In2PAs [Pm], Pm order with 56% unlike pairs; GGA-PBEsol; ΔE relative to the Pm ordered structure (44% unlike pairs): -1.892 meV/atom
Ge4SSe2Te [Pm], Pm order with 67% unlike pairs; LDA (remark: doubtful: it includes the strain energy of another functional's geometry); ΔE relative to the Pm ordered structure (44% unlike pairs): -0.767 meV/atom
monoclinic ordered Al₀.₅In₀.₅N [P2/m, #10], P2/m ordered phase, 56% dissimilar pairs; GGA-PBEsol; ΔE relative to the Pm ordered structure (44% unlike pairs): 11.24 meV/atom
orthorhombic ordered Ga₀.₅Al₀.₅P [Pmm2, #25]; r²SCAN (remark: doubtful: it includes the strain energy of another functional's geometry); ΔE relative to the Pm ordered structure (44% unlike pairs): 1.072 meV/atom